Simulation summary

| crystal | symmetry | case | theory | remark | oxygen-17 hyperfine interaction tensor eigenvalue closest to zero [MHz] | ¹⁷O principal hyperfine coupling constant (middle by magnitude) [MHz] | largest-magnitude principal value of the ¹⁷O hyperfine tensor [MHz] | core spin-polarisation contribution to A_iso(¹⁷O) [MHz] |
|---|---|---|---|---|---|---|---|---|
| alpha-quartz SiO2 | P3221 | Ge on Si's site next to P on Si's site, charge 0, spin 1/2, about C1 symmetry, nucleus: O with 1 Si at 1.60 Å and 1 Ge at 1.78 Å, 1.78 Å from the atom with the most spin, the higher in isotropic coupling's size of 2 such | hybrid DFT (HSE06) | this charge is never the stable one | -73.0 | -73.2 | -90.1 | 2.75 |
| monoclinic hafnium oxide | P2_1/c | In substituting for Hf paired with an O vacancy, charge +2, spin 1/2, on the O site with 3 Hf at a mean 2.08 Å, about C1 symmetry, nucleus: O with 2 Hf at 2.19 to 2.27 Å, 1 In at 2.20 Å and 1 O at 2.50 Å, with the most spin | hybrid DFT (HSE06) | - | 66.8 | 68.6 | -285 | 101 |
| alpha-Al2O3 | R-3c | P on Al's site, charge +1, spin 1/2, about C3 symmetry, nucleus: O with 1 P at 1.64 Å and 3 Al at 1.94 to 2.16 Å, 1.64 Å from the atom with the most spin, mean of 3 alike | hybrid DFT (HSE06) | this charge is never the stable one | -40.9 | -41.3 | -69.8 | 6.33 |